Calculated properties

At the r2SCAN meta-GGA level, F at the Σ7 (321)[-111] symmetric tilt grain boundary in bcc Mo (one solute atom per 0.93 nm²) (remark: this method missed its lab check) shows a segregation energy from a substitutional site in bulk Mo (negative if bound) (most stable site) of -2.70 eV.